Relaxed structures from a DFT study of Cl on C's site at the C core of the basal 90° Shockley partial in SiC (P63mc)

They can include metastable forms and reference structures, such as a clean host or a free molecule. Learned potentials proposed many of the starting structures, and made any amorphous part.

The defect in the dipole's cell (C447ClSi448, charge +2, net moment 1 μB), relaxed in r2SCAN:
896
Lattice="19.5304 -20.1947 -1.4829 17.7455 20.1947 1.5496 0 0 12.3107" pbc="T T T"
Si 5.283 -2.269 -0.062
C 19.095 -17.97 -0.027
Si 20.885 -17.341 -0.022
C 15.686 -15.424 -0.012
C 20.978 -15.45 -0.003
Si 17.458 -14.8 -0.004
Si 22.766 -14.819 0.006
C 17.498 -12.908 0.015
C 22.812 -12.919 0.027
Si 15.735 -12.277 0.015
Si 21.037 -12.282 0.024
Si 26.386 -12.309 0.048
C 10.428 -10.412 0.023
C 15.737 -10.397 0.032
C 21.052 -10.39 0.041
Si 13.965 -9.782 0.032
Si 19.272 -9.759 0.04
C 8.648 -7.944 0.007
C 13.945 -7.902 0.049
Si 10.425 -7.362 0.037
C 31.81 -5.318 0.029
Si 6.906 -4.905 0.014
Si 28.178 -4.575 0.036
C 6.966 -3.018 -0.019
C 33.731 -2.812 -0.003
C 28.169 -2.602 0.001
Si 31.961 -2.15 -0.02
C 26.398 -10.397 0.053
Si 24.618 -9.745 0.051
C 19.252 -7.864 0.058
C 24.616 -7.831 0.064
C 29.971 -7.827 0.052
Si 15.702 -7.261 0.057
Si 21.024 -7.23 0.064
Si 26.399 -7.176 0.066
C 10.416 -5.503 0.06
C 15.65 -5.376 0.079
C 20.971 -5.339 0.084
C 26.384 -5.257 0.08
Si 12.15 -4.82 0.077
Si 17.401 -4.729 0.084
Si 22.741 -4.692 0.092
C 12.08 -2.928 0.112
C 17.285 -2.835 0.106
C 22.625 -2.799 0.122
Si 15.495 -2.22 0.113
Si 20.801 -2.187 0.114
Si 26.227 -2.075 0.131
C 15.266 -0.334 0.138
C 20.583 -0.303 0.133
Si 7.172 0.346 0.052
Si 18.781 0.323 0.12
Si 10.322 -2.399 0.154
Si 13.448 0.279 0.181
Si 24.051 0.37 0.192
C 25.844 -0.22 0.299
C 9.871 -0.565 0.41
C 8.274 -0.566 1.127
C 29.618 -0.195 1.303
C 2.872 -0.319 1.448
Si 4.649 0.308 1.446
Si 31.405 0.386 1.427
Si 18.234 -17.331 1.514
C 23.647 -15.463 1.545
C 18.324 -15.441 1.532
Si 14.83 -14.777 1.53
Si 20.102 -14.808 1.539
Si 7.767 -7.366 1.548
C 7.78 -5.504 1.539
C 4.412 -2.881 1.476
C 30.996 -2.759 1.532
Si 7.882 -2.403 1.48
Si 2.681 -2.218 1.474
Si 34.659 -2.186 1.53
Si 29.205 -2.051 1.501
C 34.871 -0.292 1.494
Si 36.667 0.334 1.51
C 4.906 2.193 1.46
C 31.583 2.275 1.5
Si 6.735 2.817 1.493
Si 33.354 2.882 1.515
Si 28.165 3.022 1.525
C 6.807 4.697 1.51
C 28.178 4.871 1.541
Si 29.947 5.451 1.54
C 12.205 9.776 1.549
Si 10.428 10.439 1.543
C 15.796 12.309 1.532
C 21.093 12.28 1.538
Si 17.578 12.929 1.531
Si 22.86 12.871 1.543
Si 12.239 12.974 1.529
C 17.638 14.824 1.511
C 22.889 14.753 1.524
Si 19.423 15.449 1.509
Si 14.093 15.484 1.506
C 19.546 17.349 1.481
Si 17.795 17.994 1.478
C 14.856 -12.894 1.55
C 20.149 -12.912 1.559
C 25.484 -12.938 1.583
Si 13.091 -12.273 1.551
Si 18.38 -12.281 1.558
Si 23.707 -12.287 1.572
C 13.088 -10.405 1.567
C 18.389 -10.394 1.575
C 23.724 -10.387 1.585
Si 11.315 -9.809 1.565
Si 16.615 -9.766 1.575
Si 21.941 -9.751 1.584
Si 27.29 -9.744 1.595
C 11.304 -7.943 1.575
C 16.591 -7.876 1.592
C 21.929 -7.85 1.6
C 27.295 -7.819 1.601
Si 13.06 -7.301 1.588
Si 18.356 -7.243 1.599
Si 23.708 -7.208 1.606
Si 29.078 -7.17 1.59
C 13.023 -5.423 1.611
C 18.3 -5.355 1.619
C 23.667 -5.31 1.625
C 29.091 -5.237 1.577
Si 9.545 -4.923 1.602
Si 14.761 -4.754 1.62
Si 20.06 -4.713 1.626
Si 30.921 -4.66 1.565
Si 25.447 -4.645 1.63
C 14.654 -2.859 1.646
C 19.94 -2.821 1.649
Si 18.136 -2.201 1.646
C 10.502 2.082 1.639
C 15.943 2.202 1.636
C 21.253 2.231 1.64
C 26.43 2.391 1.637
Si 12.31 2.772 1.634
Si 17.709 2.839 1.63
Si 22.99 2.878 1.642
C 12.235 4.67 1.596
C 17.617 4.727 1.605
C 22.923 4.763 1.608
Si 8.624 5.294 1.562
Si 14.024 5.333 1.596
Si 19.383 5.365 1.604
Si 24.665 5.432 1.595
C 8.634 7.218 1.554
C 13.991 7.238 1.575
C 19.339 7.259 1.582
C 24.643 7.304 1.577
C 29.953 7.322 1.559
Si 12.204 7.865 1.566
Si 17.559 7.879 1.577
Si 22.869 7.894 1.579
Si 28.18 7.921 1.563
C 17.549 9.771 1.557
C 22.855 9.77 1.563
Si 15.774 10.407 1.551
Si 21.084 10.392 1.558
Si 26.398 10.379 1.566
C 9.551 -3.085 1.656
C 25.354 -2.746 1.666
Si 12.875 -2.261 1.664
Si 23.492 -2.156 1.665
C 12.57 -0.379 1.735
C 17.929 -0.316 1.659
C 23.224 -0.278 1.716
Si 16.121 0.31 1.666
Si 21.427 0.339 1.675
Si 10.701 0.188 1.861
Si 26.623 0.546 1.881
Si 7.456 0.223 2.815
Si 28.83 0.549 2.807
C 5.59 -0.358 2.906
C 6.998 -2.98 3.014
Si 5.314 -2.258 2.999
C 32.231 -0.263 2.98
Si 2.03 0.326 2.99
Si 34.025 0.349 3.027
C 7.67 2.113 2.989
C 2.223 2.216 3
C 29.006 2.396 3.043
Si 4.027 2.843 3.005
Si 30.764 2.944 3.046
Si 5.917 5.352 3.05
C 14.971 14.84 3.049
Si 16.769 15.463 3.046
C 16.888 17.362 3.023
C 19.092 -17.969 3.053
Si 20.882 -17.338 3.057
C 15.686 -15.424 3.066
C 20.976 -15.448 3.076
Si 17.457 -14.8 3.073
Si 22.763 -14.816 3.084
C 17.498 -12.907 3.093
C 22.811 -12.917 3.106
Si 15.735 -12.276 3.093
Si 21.036 -12.281 3.102
Si 26.387 -12.306 3.127
C 10.43 -10.415 3.101
C 15.736 -10.396 3.109
C 21.051 -10.389 3.119
C 26.398 -10.394 3.131
Si 13.965 -9.781 3.109
Si 19.272 -9.759 3.118
Si 24.618 -9.744 3.128
C 8.65 -7.953 3.088
C 13.944 -7.9 3.124
C 19.253 -7.863 3.135
C 24.616 -7.83 3.142
C 29.971 -7.826 3.13
Si 10.424 -7.362 3.114
Si 15.702 -7.261 3.133
Si 21.025 -7.23 3.142
Si 26.399 -7.176 3.144
C 10.414 -5.507 3.134
C 31.809 -5.318 3.107
Si 6.926 -4.862 3.06
Si 28.178 -4.575 3.114
C 33.731 -2.812 3.075
C 28.169 -2.602 3.079
Si 31.961 -2.15 3.058
C 34.199 2.239 3.052
Si 9.546 2.701 3.137
C 9.524 4.627 3.115
C 14.938 4.71 3.14
C 20.278 4.739 3.147
C 25.546 4.834 3.135
C 30.81 4.818 3.073
Si 11.323 5.301 3.127
Si 16.714 5.355 3.139
Si 22.033 5.382 3.143
Si 27.3 5.467 3.091
C 11.309 7.219 3.107
C 16.671 7.252 3.118
C 21.996 7.27 3.121
C 27.295 7.329 3.1
Si 9.531 7.869 3.093
Si 14.886 7.874 3.111
Si 20.22 7.882 3.118
Si 25.52 7.912 3.112
C 9.535 9.788 3.083
C 14.881 9.772 3.092
C 20.205 9.767 3.1
C 25.511 9.777 3.106
Si 13.103 10.417 3.086
Si 18.435 10.401 3.093
Si 23.736 10.381 3.102
C 13.124 12.327 3.07
C 18.452 12.298 3.073
C 23.737 12.259 3.085
Si 14.915 12.943 3.067
Si 20.225 12.912 3.074
C 20.277 14.805 3.054
Si 22.049 15.411 3.06
C 15.649 -5.376 3.154
C 20.972 -5.339 3.161
C 26.384 -5.256 3.158
Si 12.146 -4.822 3.154
Si 17.4 -4.728 3.161
Si 22.742 -4.692 3.17
C 12.086 -2.933 3.194
C 17.284 -2.835 3.181
C 22.626 -2.799 3.199
Si 10.326 -2.41 3.227
Si 15.493 -2.219 3.187
Si 20.802 -2.186 3.19
Si 26.226 -2.075 3.208
C 15.262 -0.333 3.209
C 20.586 -0.303 3.208
Si 13.437 0.28 3.246
Si 18.786 0.324 3.193
C 13.249 2.17 3.18
C 18.612 2.216 3.172
C 23.868 2.261 3.187
Si 15.029 2.82 3.169
Si 20.363 2.853 3.173
Si 25.57 2.971 3.174
Si 24.051 0.37 3.27
C 25.844 -0.219 3.377
C 9.892 -0.575 3.513
C 8.312 -0.565 4.196
C 29.617 -0.195 4.381
C 4.428 -2.876 4.545
Si 7.892 -2.4 4.532
Si 2.698 -2.215 4.544
C 2.917 -0.317 4.509
Si 4.735 0.301 4.473
Si 31.405 0.386 4.505
C 4.926 2.189 4.526
Si 6.763 2.783 4.535
C 17.983 19.891 4.538
Si 18.233 -17.33 4.592
C 23.65 -15.466 4.618
C 18.323 -15.44 4.61
Si 14.83 -14.777 4.608
Si 20.101 -14.807 4.617
C 14.856 -12.894 4.628
C 20.149 -12.911 4.637
Si 13.091 -12.274 4.628
Si 18.38 -12.281 4.636
Si 23.708 -12.288 4.649
C 13.089 -10.406 4.643
Si 11.316 -9.81 4.642
Si 7.766 -7.357 4.62
C 7.78 -5.494 4.605
Si 30.921 -4.66 4.643
C 30.996 -2.759 4.61
Si 34.658 -2.186 4.61
Si 29.205 -2.051 4.579
C 34.867 -0.292 4.574
Si 36.661 0.335 4.591
C 31.582 2.275 4.578
Si 33.353 2.882 4.593
Si 28.165 3.021 4.603
C 6.815 4.682 4.581
C 28.178 4.87 4.619
Si 8.625 5.295 4.637
Si 29.947 5.451 4.617
C 8.634 7.221 4.631
C 29.954 7.321 4.637
Si 12.206 7.867 4.644
Si 28.18 7.92 4.64
C 12.205 9.778 4.627
C 17.549 9.771 4.635
C 22.855 9.768 4.642
Si 10.429 10.44 4.621
Si 15.774 10.407 4.628
Si 21.086 10.394 4.636
Si 26.399 10.375 4.646
C 15.796 12.309 4.61
C 21.096 12.283 4.616
Si 17.577 12.929 4.609
Si 22.866 12.88 4.62
Si 12.239 12.975 4.607
C 17.636 14.823 4.59
C 22.902 14.762 4.599
Si 19.42 15.447 4.59
Si 14.093 15.484 4.584
C 19.54 17.347 4.565
Si 17.792 17.994 4.561
C 25.485 -12.941 4.658
C 18.389 -10.394 4.653
C 23.724 -10.387 4.663
Si 16.615 -9.766 4.652
Si 21.941 -9.752 4.662
Si 27.291 -9.744 4.673
C 11.305 -7.945 4.651
C 16.591 -7.876 4.668
C 21.929 -7.85 4.678
C 27.295 -7.819 4.68
Si 13.06 -7.302 4.664
Si 18.356 -7.243 4.676
Si 23.708 -7.208 4.684
Si 29.078 -7.17 4.668
C 13.025 -5.426 4.686
C 18.301 -5.356 4.695
C 23.667 -5.31 4.703
C 29.091 -5.236 4.655
Si 9.547 -4.924 4.675
Si 14.762 -4.755 4.696
Si 20.061 -4.714 4.703
Si 25.447 -4.645 4.707
C 9.559 -3.09 4.734
C 14.661 -2.861 4.723
C 19.943 -2.821 4.725
C 25.354 -2.746 4.744
Si 12.884 -2.262 4.739
Si 18.14 -2.202 4.72
Si 23.491 -2.156 4.743
C 17.939 -0.316 4.729
Si 16.136 0.311 4.731
C 10.515 2.088 4.71
C 15.948 2.203 4.71
C 21.252 2.23 4.718
C 26.43 2.391 4.715
Si 12.319 2.776 4.708
Si 17.712 2.84 4.706
Si 22.99 2.877 4.72
C 12.24 4.674 4.673
C 17.619 4.728 4.683
C 22.922 4.763 4.686
Si 14.027 5.336 4.673
Si 19.384 5.366 4.681
Si 24.665 5.432 4.673
C 13.992 7.24 4.653
C 19.34 7.259 4.66
C 24.643 7.304 4.655
Si 17.56 7.88 4.654
Si 22.869 7.893 4.657
C 12.592 -0.376 4.811
C 23.223 -0.278 4.794
Si 21.426 0.339 4.753
Si 10.726 0.194 4.933
Si 26.623 0.546 4.959
Si 7.497 0.213 5.823
Si 28.829 0.549 5.885
C 5.622 -0.358 5.974
Si 2.05 0.326 6.05
C 19.095 -17.969 6.128
Si 20.886 -17.34 6.13
C 15.686 -15.424 6.144
Si 6.932 -4.857 6.125
C 7.013 -2.973 6.089
Si 5.327 -2.255 6.066
Si 31.96 -2.15 6.136
C 32.23 -0.263 6.058
Si 34.023 0.35 6.106
C 7.686 2.106 6.057
C 2.23 2.215 6.072
C 34.198 2.24 6.131
C 29.006 2.396 6.121
Si 4.036 2.839 6.065
Si 30.764 2.944 6.124
Si 5.92 5.346 6.115
C 13.124 12.328 6.148
Si 14.915 12.943 6.145
C 14.97 14.84 6.127
C 20.283 14.807 6.131
Si 22.059 15.417 6.129
Si 16.768 15.463 6.125
C 16.886 17.362 6.103
C 20.978 -15.449 6.152
Si 17.457 -14.8 6.151
Si 22.766 -14.819 6.159
C 17.498 -12.907 6.171
C 22.812 -12.919 6.183
Si 15.735 -12.277 6.17
Si 21.037 -12.282 6.18
Si 26.388 -12.309 6.203
C 10.43 -10.414 6.178
C 15.737 -10.397 6.187
C 21.052 -10.39 6.196
C 26.398 -10.396 6.209
Si 13.966 -9.783 6.185
Si 19.272 -9.759 6.196
Si 24.618 -9.745 6.206
C 8.65 -7.951 6.162
C 13.946 -7.903 6.2
C 19.252 -7.864 6.213
C 24.616 -7.831 6.22
C 29.971 -7.826 6.208
Si 10.426 -7.364 6.189
Si 15.703 -7.262 6.209
Si 21.024 -7.23 6.219
Si 26.399 -7.176 6.222
C 10.419 -5.511 6.21
C 15.654 -5.378 6.229
C 20.972 -5.339 6.239
C 26.384 -5.256 6.235
C 31.809 -5.318 6.185
Si 12.151 -4.826 6.228
Si 17.404 -4.73 6.237
Si 22.741 -4.692 6.248
Si 28.178 -4.575 6.192
C 33.73 -2.812 6.153
C 28.168 -2.602 6.157
Si 9.563 2.705 6.204
Si 15.038 2.825 6.244
C 9.53 4.629 6.19
C 14.942 4.714 6.218
C 20.278 4.739 6.225
C 25.545 4.834 6.213
C 30.81 4.817 6.151
Si 11.328 5.304 6.202
Si 16.717 5.357 6.217
Si 22.033 5.382 6.221
Si 27.3 5.466 6.168
C 11.311 7.221 6.184
C 16.673 7.254 6.196
C 21.996 7.269 6.199
C 27.295 7.328 6.177
Si 9.531 7.87 6.17
Si 14.887 7.875 6.189
Si 20.22 7.883 6.196
Si 25.52 7.911 6.19
C 9.536 9.788 6.161
C 14.881 9.773 6.17
C 20.206 9.768 6.178
C 25.511 9.774 6.185
Si 13.104 10.417 6.164
Si 18.436 10.402 6.171
Si 23.737 10.382 6.178
C 18.454 12.299 6.151
C 23.739 12.26 6.162
Si 20.228 12.914 6.151
C 12.097 -2.937 6.269
C 17.293 -2.837 6.257
C 22.625 -2.799 6.277
Si 10.34 -2.411 6.288
Si 15.508 -2.221 6.258
Si 20.801 -2.187 6.268
Si 26.226 -2.075 6.286
C 15.301 -0.334 6.272
C 20.584 -0.303 6.286
Si 13.502 0.284 6.293
Si 18.783 0.323 6.272
Si 24.05 0.37 6.348
C 13.265 2.174 6.251
C 18.61 2.215 6.251
C 23.868 2.261 6.265
Si 20.362 2.852 6.252
Si 25.57 2.971 6.251
C 25.843 -0.219 6.454
C 9.926 -0.566 6.577
C 8.348 -0.553 7.274
C 29.616 -0.195 7.459
Si 4.723 0.302 7.519
C 4.433 -2.873 7.617
Si 7.911 -2.399 7.6
Si 2.699 -2.216 7.616
C 2.918 -0.318 7.579
C 34.872 -0.292 7.649
Si 31.404 0.386 7.583
C 4.928 2.188 7.596
Si 6.759 2.802 7.582
C 19.546 17.349 7.637
Si 17.797 17.995 7.635
C 17.995 19.892 7.609
Si 18.235 -17.33 7.668
C 23.652 -15.47 7.694
C 18.324 -15.441 7.687
Si 14.83 -14.776 7.686
Si 20.102 -14.808 7.694
C 14.856 -12.894 7.706
C 20.149 -12.912 7.714
C 25.486 -12.945 7.735
Si 13.091 -12.273 7.706
Si 18.38 -12.281 7.713
Si 23.708 -12.29 7.726
C 13.089 -10.405 7.721
C 18.389 -10.394 7.731
C 23.725 -10.389 7.741
Si 11.316 -9.811 7.719
Si 16.615 -9.766 7.73
Si 21.941 -9.752 7.739
C 11.306 -7.946 7.729
C 16.591 -7.876 7.747
Si 7.768 -7.362 7.692
Si 13.063 -7.307 7.74
Si 29.078 -7.17 7.745
C 7.785 -5.497 7.674
C 29.091 -5.237 7.733
Si 9.553 -4.93 7.745
Si 30.92 -4.66 7.72
C 30.995 -2.759 7.688
Si 34.66 -2.186 7.686
Si 29.205 -2.051 7.657
Si 36.668 0.335 7.663
C 31.582 2.275 7.656
Si 33.353 2.883 7.671
Si 28.165 3.021 7.681
C 6.818 4.686 7.654
C 12.247 4.679 7.749
C 28.178 4.87 7.697
Si 8.631 5.295 7.711
Si 29.947 5.451 7.695
C 8.635 7.219 7.709
C 13.994 7.242 7.73
C 19.34 7.259 7.738
C 24.643 7.304 7.733
C 29.954 7.321 7.714
Si 12.206 7.867 7.722
Si 17.56 7.88 7.732
Si 22.869 7.893 7.735
Si 28.18 7.92 7.717
C 12.205 9.777 7.705
C 17.549 9.771 7.713
C 22.856 9.768 7.72
Si 10.429 10.44 7.699
Si 15.774 10.407 7.706
Si 21.087 10.395 7.713
Si 26.399 10.376 7.721
C 15.797 12.309 7.687
C 21.098 12.285 7.694
Si 17.579 12.929 7.686
Si 22.868 12.883 7.694
Si 12.239 12.974 7.685
C 17.638 14.824 7.667
C 22.907 14.766 7.675
Si 19.423 15.449 7.663
Si 14.092 15.484 7.662
Si 27.291 -9.745 7.751
C 21.929 -7.851 7.756
C 27.295 -7.82 7.757
Si 18.356 -7.244 7.754
Si 23.708 -7.208 7.762
C 13.033 -5.433 7.759
C 18.3 -5.356 7.774
C 23.667 -5.31 7.781
Si 14.771 -4.76 7.771
Si 20.06 -4.714 7.782
Si 25.447 -4.645 7.785
C 9.569 -3.095 7.799
C 14.68 -2.867 7.796
C 19.942 -2.821 7.804
C 25.353 -2.746 7.822
Si 12.913 -2.27 7.804
Si 18.139 -2.203 7.8
Si 23.491 -2.156 7.821
C 12.699 -0.379 7.835
C 17.935 -0.317 7.813
Si 16.132 0.309 7.816
Si 21.425 0.339 7.831
C 10.543 2.089 7.773
C 15.945 2.201 7.791
C 21.251 2.23 7.796
C 26.429 2.391 7.793
Si 12.335 2.787 7.779
Si 17.71 2.839 7.786
Si 22.989 2.877 7.798
C 17.618 4.727 7.761
C 22.922 4.763 7.764
Si 14.032 5.339 7.751
Si 19.383 5.366 7.759
Si 24.664 5.431 7.751
C 23.222 -0.278 7.872
Si 10.895 0.206 7.913
Si 26.623 0.546 8.036
Si 7.399 0.322 8.702
C 5.616 -0.351 9.034
Si 28.829 0.549 8.963
C 7.005 -2.98 9.149
Si 5.315 -2.256 9.139
C 32.232 -0.263 9.135
Si 2.05 0.325 9.123
C 7.684 2.113 9.132
C 2.231 2.214 9.147
Si 4.035 2.836 9.14
C 19.096 -17.97 9.205
Si 20.886 -17.341 9.207
C 20.979 -15.451 9.229
C 15.686 -15.424 9.221
Si 17.457 -14.8 9.229
Si 22.766 -14.82 9.237
C 17.498 -12.908 9.249
Si 15.735 -12.277 9.248
C 8.649 -7.943 9.242
Si 6.918 -4.889 9.18
C 33.731 -2.812 9.23
C 28.168 -2.602 9.235
Si 31.961 -2.15 9.213
Si 34.026 0.35 9.182
C 34.2 2.239 9.208
C 29.006 2.396 9.199
Si 30.763 2.944 9.202
C 30.81 4.818 9.229
Si 5.921 5.342 9.195
Si 27.3 5.467 9.246
Si 9.531 7.867 9.248
C 9.536 9.786 9.238
C 14.881 9.772 9.249
Si 13.104 10.417 9.242
Si 18.436 10.402 9.249
C 13.124 12.327 9.226
C 18.455 12.3 9.228
C 23.739 12.261 9.239
Si 14.915 12.944 9.223
Si 20.228 12.915 9.227
C 14.971 14.84 9.204
C 20.284 14.808 9.207
Si 22.057 15.418 9.2
Si 16.77 15.464 9.201
C 16.889 17.362 9.178
C 22.812 -12.92 9.26
Si 21.037 -12.283 9.257
Si 26.388 -12.311 9.28
C 10.429 -10.412 9.256
C 15.737 -10.397 9.265
C 21.052 -10.39 9.274
C 26.399 -10.398 9.286
Si 13.965 -9.782 9.264
Si 19.272 -9.759 9.274
Si 24.618 -9.745 9.284
C 13.945 -7.902 9.281
C 19.252 -7.864 9.291
C 24.616 -7.831 9.297
C 29.971 -7.827 9.285
Si 10.429 -7.366 9.267
Si 15.703 -7.262 9.289
Si 21.024 -7.23 9.297
Si 26.399 -7.176 9.299
C 10.426 -5.509 9.284
C 15.652 -5.378 9.311
C 20.971 -5.339 9.317
C 26.384 -5.257 9.313
C 31.809 -5.318 9.262
Si 12.17 -4.838 9.302
Si 17.402 -4.73 9.317
Si 22.741 -4.692 9.326
Si 28.178 -4.575 9.27
C 12.129 -2.964 9.338
C 17.29 -2.837 9.338
Si 10.384 -2.427 9.327
Si 15.502 -2.223 9.343
Si 20.801 -2.187 9.347
C 13.251 2.168 9.336
C 18.609 2.215 9.33
C 23.868 2.261 9.343
Si 9.577 2.693 9.27
Si 15.032 2.82 9.326
Si 20.362 2.852 9.33
Si 25.57 2.971 9.329
C 9.53 4.618 9.264
C 14.939 4.71 9.297
C 20.278 4.739 9.303
C 25.546 4.834 9.291
Si 11.328 5.3 9.279
Si 16.715 5.355 9.295
Si 22.033 5.382 9.299
C 11.31 7.218 9.262
C 16.672 7.252 9.274
C 21.996 7.27 9.277
C 27.295 7.329 9.255
Si 14.886 7.874 9.267
Si 20.22 7.883 9.274
Si 25.52 7.912 9.268
C 20.206 9.769 9.255
C 25.511 9.777 9.263
Si 23.737 10.383 9.255
C 22.625 -2.799 9.355
Si 26.226 -2.075 9.364
C 15.283 -0.336 9.367
C 20.583 -0.303 9.366
Si 13.473 0.278 9.392
Si 18.781 0.323 9.353
Si 24.05 0.37 9.425
C 10.367 -0.593 9.462
C 25.843 -0.219 9.532
C 29.618 -0.195 10.537
Cl 8.084 -0.503 10.582
Si 4.716 0.308 10.62
Si 18.235 -17.331 10.746
C 4.433 -2.867 10.696
Si 7.833 -2.786 10.74
Si 2.693 -2.216 10.694
Si 29.205 -2.051 10.734
C 2.915 -0.319 10.654
C 34.872 -0.292 10.726
Si 36.668 0.335 10.74
Si 31.405 0.386 10.66
C 4.921 2.184 10.677
C 31.583 2.275 10.733
Si 6.743 2.782 10.684
Si 33.354 2.883 10.748
C 6.815 4.673 10.731
C 17.639 14.824 10.744
Si 19.424 15.449 10.74
Si 14.093 15.484 10.739
C 19.548 17.349 10.712
Si 17.798 17.995 10.711
C 17.997 19.891 10.684
C 23.65 -15.469 10.773
C 18.325 -15.441 10.765
Si 14.83 -14.776 10.763
Si 20.103 -14.809 10.771
C 14.856 -12.893 10.784
C 20.149 -12.912 10.792
C 25.485 -12.944 10.812
Si 13.091 -12.273 10.784
Si 18.38 -12.282 10.791
Si 23.708 -12.289 10.804
C 13.089 -10.405 10.8
C 18.389 -10.394 10.808
C 23.724 -10.389 10.818
Si 11.315 -9.809 10.798
Si 16.615 -9.766 10.808
Si 21.941 -9.752 10.817
Si 27.29 -9.745 10.828
C 11.305 -7.943 10.808
C 16.591 -7.876 10.826
C 21.929 -7.851 10.833
C 27.295 -7.82 10.835
Si 7.768 -7.353 10.774
Si 13.062 -7.305 10.823
Si 18.356 -7.243 10.832
Si 23.708 -7.208 10.839
Si 29.078 -7.17 10.823
C 7.782 -5.462 10.763
C 13.028 -5.429 10.848
C 29.091 -5.237 10.81
Si 9.579 -4.937 10.825
Si 30.921 -4.66 10.798
C 30.996 -2.76 10.765
Si 34.66 -2.186 10.763
Si 28.165 3.022 10.759
C 12.236 4.668 10.829
C 17.617 4.726 10.839
C 22.922 4.763 10.842
C 28.178 4.871 10.774
Si 8.627 5.285 10.789
Si 14.026 5.332 10.83
Si 19.383 5.365 10.837
Si 24.664 5.432 10.828
Si 29.947 5.451 10.773
C 8.635 7.213 10.785
C 13.991 7.238 10.808
C 19.339 7.258 10.815
C 24.643 7.304 10.811
C 29.953 7.322 10.792
Si 12.204 7.864 10.8
Si 17.559 7.879 10.81
Si 22.869 7.894 10.813
Si 28.18 7.921 10.795
C 12.205 9.776 10.783
C 17.549 9.771 10.79
C 22.856 9.77 10.798
Si 10.428 10.439 10.776
Si 15.774 10.407 10.784
Si 21.086 10.394 10.791
Si 26.398 10.379 10.8
C 15.797 12.309 10.765
C 21.096 12.284 10.771
Si 17.579 12.93 10.763
Si 22.865 12.877 10.771
Si 12.239 12.974 10.762
C 22.899 14.764 10.75
C 18.3 -5.356 10.853
C 23.667 -5.311 10.858
Si 14.766 -4.757 10.854
Si 20.06 -4.714 10.86
Si 25.447 -4.645 10.863
C 9.58 -3.067 10.867
C 14.666 -2.863 10.882
C 19.941 -2.821 10.883
C 25.353 -2.746 10.9
Si 12.891 -2.27 10.893
Si 18.137 -2.202 10.88
Si 23.491 -2.156 10.899
C 17.931 -0.317 10.893
Si 16.125 0.309 10.901
Si 21.425 0.339 10.909
C 10.496 2.08 10.867
C 15.943 2.201 10.871
C 21.252 2.23 10.874
C 26.43 2.391 10.87
Si 12.315 2.771 10.865
Si 17.709 2.838 10.865
Si 22.99 2.877 10.875
C 12.618 -0.383 10.967
C 23.223 -0.278 10.95
Si 10.758 0.199 11.058
Si 26.623 0.546 11.113
Si 28.83 0.549 12.04
C 5.481 -0.355 12.199
C 32.232 -0.263 12.213
Si 2.044 0.324 12.208
C 7.626 2.133 12.246
C 2.229 2.212 12.227
Si 4.03 2.837 12.229
Si 34.026 0.349 12.259
C 34.2 2.239 12.285
C 29.006 2.396 12.276
Si 30.764 2.944 12.279
C 9.518 4.614 12.348
C 30.81 4.818 12.307
Si 5.919 5.343 12.273
Si 27.3 5.467 12.324
C 11.307 7.215 12.34
C 27.295 7.33 12.333
Si 9.53 7.866 12.325
Si 14.885 7.873 12.345
Si 25.52 7.912 12.346
C 9.535 9.786 12.315
C 14.88 9.771 12.326
C 20.205 9.767 12.332
C 25.511 9.778 12.34
Si 13.103 10.416 12.319
Si 18.435 10.402 12.326
Si 23.738 10.384 12.333
C 13.124 12.327 12.303
C 18.454 12.3 12.306
C 23.74 12.267 12.317
Si 14.915 12.943 12.3
Si 20.227 12.914 12.306
C 14.971 14.84 12.282
C 20.284 14.809 12.285
Si 22.058 15.415 12.284
Si 16.769 15.463 12.279
C 16.889 17.362 12.254
C 13.246 2.168 12.416
C 18.61 2.216 12.407
C 23.868 2.261 12.42
Si 9.545 2.689 12.378
Si 15.028 2.819 12.404
Si 20.362 2.852 12.407
Si 25.57 2.972 12.407
C 14.936 4.709 12.374
C 20.278 4.739 12.381
C 25.546 4.835 12.368
Si 11.321 5.295 12.36
Si 16.713 5.354 12.373
Si 22.033 5.382 12.376
C 16.671 7.252 12.351
C 21.996 7.27 12.354
Si 20.219 7.882 12.351
C 17.992 19.891 13.761
